Computed values

* beta-trisilicon tetranitride, Se-for-N substitution, charge -2, spin 1/2, on the N site with 3 Si at a mean 1.74 Å, about C1 symmetry, nucleus: Si with 4 N at 1.70 to 1.75 Å, 5.51 Å from the atom with the most spin: HSE06 (remark: this charge is never the stable one; the isotropic part lacks core polarization) isotropic ²⁹Si hyperfine coupling a -15.4 MHz, axial ²⁹Si hyperfine coupling b (A∥ = a + 2b) -0.94 MHz
* Si at the Σ19 (116)[1-10] symmetric tilt grain boundary in bcc W, substituting for W, 1.62 solute atoms per nm²: r²SCAN shortest Si-W distance 2.53 Å, Bader charge of the Si solute -0.60 e, expansion normal to the boundary, relative to the clean one -0.13 Å
* gaseous AsO2, name: arsenic dioxide: G0W0@ωB97X-D3(BJ)//ωB97X-D3(BJ) (remark: not checked against measurements) binding energy of occupied level 7 (counted from the highest, with levels of like energy grouped) 14.3 eV, binding energy of occupied level 8 (counted from the highest, with levels of like energy grouped) 15.3 eV, binding energy of occupied level 9 (counted from the highest, with levels of like energy grouped) 18.3 eV, binding energy of occupied level 10 (counted from the highest, with levels of like energy grouped) 19.1 eV, binding energy of occupied level 11 (counted from the highest, with levels of like energy grouped) 29.3 eV, binding energy of occupied level 12 (counted from the highest, with levels of like energy grouped) 30.3 eV
* the reaction Sc(Me-amd)3* → Sc(CH3NC(CH3)NCH2)(Me-amd)2* + H* on Al/Sc-terminated Al3Sc(111) precovered with 2.0 Me-amd per nm², 2.03 nm² cell, Me-amd: N,N'-dimethylacetamidinate: harmonic transition-state theory on optB88-vdW//rev-vdW-DF2 (remark: the same calculation in rev-vdW-DF2 missed its lab check on clean surfaces' barriers; the layer rearranges into a higher form than its reference, and a lower one may exist; any barrier to entering the layer is left out; may be too fast, as any rise to the separated fragments isn't counted) log10 of the reaction probability per collision from the gas (300 °C, if the layer doesn't block it) -7.9
* amorphous Hf2Si2O5N2 network, reaction Si-O + HBr → Si-Br + H-O of one molecule with one Si-O bond, before the molecule arrives, at one 1.64 Å bond selected for its low-energy transition state, attacked Si coordinated to 4 O, leaving O to 2 Si at 135° to that bond: r²SCAN+rVV10 (remark: a learned potential made the glass) Bader charge of the attacked Si 3.26 e, Bader charge of the leaving O -1.64 e
* hydroxylated (101) face of α-cristobalite SiO2 with 4.9 OH nm⁻² present as single silanols, band of the Si-O stretch of O bonded to Hf and Si (mixed with the Hf-O stretch of O bonded to Hf and Si; one mode per cell) at the reacting site before the step O-HfCl3* + H → O-HfCl2* + HCl (earlier: HfCl4 binds at O-H and loses Cl as HCl), 1.6 nm² supercell: PBEsol (remark: such values missed their lab check in r2SCAN+rVV10) harmonic wavenumber 1008 cm-1
* reaction Ru(dmpd)2* → Ru(dmpd)* + dmpd* on Ru(0001) precovered with 3.8 NH per nm², 1.59 nm² cell, dmpd: 2,4-dimethylpentadienyl: rev-vdW-DF2 (remark: this method missed its lab check on clean surfaces' barriers; the path may rise further; any barrier to entering the layer is left out; only an estimate, as no saddle converged) energy of the transition state relative to the gas-phase reactant -0.33 eV
* wurtzite ZnO (P63mc), Cu on Zn's site next to Na on Zn's site, charge -1, spin 1/2, about Cs symmetry, nucleus: O with 3 Zn at 1.95 to 1.97 Å and 1 Cu at 2.00 Å, 2.0 Å from the atom with the most spin, mean of 2 alike: HSE06 isotropic ¹⁷O hyperfine coupling a -18.4 MHz, axial ¹⁷O hyperfine coupling b (A∥ = a + 2b) -7.67 MHz, quadrupole coupling eQVzz/h of ¹⁷O -0.50 MHz, field-gradient asymmetry η 0.84, net spin on the atom (in its Voronoi cell) 0.039 electrons, net s spin on the atom (in its PAW sphere) 0.002 electrons
* amorphous Ga-Zn oxide (Ga:Zn = 1:5), O atom (bonded to 1 Ga and 3 Zn; 3.84 Å from the defect) at interstitial H (charge +1; as a hydroxyl; nearest metals Zn at 2.4 Å, Ga at 2.5 Å, Zn at 2.6 Å, Zn at 2.6 Å and Zn at 2.8 Å): r²SCAN (remark: such values missed their lab check; a learned potential made the glass; includes a lasting rearrangement of the glass) quadrupole coupling C_Q of ¹⁷O 3.96 MHz, field-gradient asymmetry η 0.15
* amorphous In-Zn oxide (In:Zn = 1:2), O atom (bonded to 2 In and 1 Zn at 1.91 to 2.10 Å), defect-free, quenched sample 5: HSE06 on r²SCAN geometries (remark: such values missed their lab check; a learned potential made the glass) quadrupole coupling C_Q of ¹⁷O 5.13 MHz
* amorphous HfO2 on amorphous InGa3Zn2O8, In atom (bonded to 6 O at 2.09 to 2.38 Å; 2.3 Å from the defect's centre; 2.8 Å into the amorphous InGa3Zn2O8 from the interface) at interstitial H (charge +1; 0.9 Å into the amorphous InGa3Zn2O8 from the interface) in a stack: r²SCAN ΔSCF on HSE06 geometries (remark: atoms' shifts narrowly missed their lab check; one small model of the interface) core-level In 3d binding-energy shift (relative to the mean line inside the amorphous InGa3Zn2O8 without the defect) 0.63 eV
* elemental silicon (Si), substitutional Pt next to substitutional N, net magnetization 0 μB (q = +1), 1 μB (q = 0): DD-r²SCAN + one-dimensional multiphonon theory with HSE06 coupling (remark: one charge is never the lowest (negative U); from an extrapolated curve; other routes probably dominate; such values missed their lab check badly, and real capture can be far faster) direct multiphonon capture cross-section at 300 K (electron capture at charge +1) 6.3e-22 cm², direct multiphonon capture cross-section at 300 K (hole capture at charge 0) 1.1e-18 cm²
* (100) surface of Si0.5Ge0.5 in the 2×1 reconstruction with one H at each end of every dimer, etch step (*GeH)(*Si)2Si(OH) + H2O(g) + H2O(g) → (*GeH)(*Si)Si(OH)2 + *SiH + H2O(g) (H2O breaking the Si-Si back bond, with a second H2O as the proton's relay), initial d(Si–O) = 1.66 Å, d(Si–Si) = 2.35 and 2.36 Å, d(Si–Ge) = 2.47 Å at the reacting Si, 2.36 Å bond cleaved, 1.22 nm² supercell: transition-state theory on HSE06-D3(BJ)//r²SCAN+rVV10 (remark: r2SCAN+rVV10 missed its lab check on barriers; one random arrangement of the alloy) log10 of the rate constant of crossing the barrier in s⁻¹ (from the adsorbed state, 25 °C) -14.4, log10 of the rate constant of crossing the barrier in s⁻¹ (from the adsorbed state, 250 °C) -3.6, log10 of the rate constant of crossing the barrier in s⁻¹ (from the adsorbed state, 600 °C) 2.1
* the third transition state in the aqueous cleavage of the Si-N bond of Si(NH2)(OH)2-N(SiH3)2 (a cluster model of silicon nitride) by HF, 3 further explicit waters, etchant at 1 mol/L, associative path; at this point: H transfer: ωB97M-V/SMD//B3LYP-D4 Si-N Wiberg bond order (bond to the leaving group) 0.41, intrinsic atomic orbital charge on the central Si 1.87 e, intrinsic atomic orbital charge on the leaving N -1.09 e
* hafnium(IV) silicate (HfSiO4) (I4_1/amd), H at an interstitial site next to an Y-for-Hf substitution, charge -1, spin 1/2, about C1 symmetry, nucleus: Y with 8 O at 2.22 to 2.41 Å and 1 H at 2.71 Å, part of the defect, 2.71 Å from the atom with the most spin: DD-PBE0 on HSE06 geometries (remark: this charge is never the stable one; the isotropic part lacks core polarization) isotropic ⁸⁹Y hyperfine coupling a 2.66 MHz, axial ⁸⁹Y hyperfine coupling b (A∥ = a + 2b) 0.03 MHz
* amorphous In-Ga mixed oxide with a molar In-to-Ga ratio of 2:1, Ga atom (bonded to 5 O; 2.57 Å from the defect) at an O vacancy (charge +2; the missing O was bonded to 1 In and 2 Ga; nearest metals Ga at 2.1 Å, In at 2.2 Å, Ga at 2.6 Å, Ga at 2.8 Å and In at 3.6 Å): LAK on r²SCAN geometries (remark: such values missed their lab check; a learned potential made the glass; includes a lasting rearrangement of the glass) quadrupole coupling C_Q of ⁷¹Ga 26.9 MHz